Calculated properties

DFT-PBE gives a Ge₂N₂O(110) slab (Imm2) (8.8 Å thick layer) an E_vac − E_VBM of 6.8 eV.